Simulation summary

| crystal | space group | case | functional | remark | result | experiment |
|---|---|---|---|---|---|---|
| Hf2N5Nb2Ru | R3m, #160 | - | DFT-r2SCAN | doubtful | electronic density of states near the Fermi level (within about 0.2 eV) 0.247 states/eV per atom | - |
| GaO7Sr3V | I4mm, #107 | - | DFT-r2SCAN | - | largest on-site spin moment 0.000 μ_B | - |
| B1 BaS | - | - | DFT-PBEsol | - | calculated direct band gap 2.252 eV | smallest direct gap = 3.94 eV (NaCl type, single crystal, 2 K, direct gap at X point) |
| Cd4Al6O12S | I-43m | -1% uniaxial strain along [111] | HSE06@PBE | - | calculated band gap 4.2 eV | - |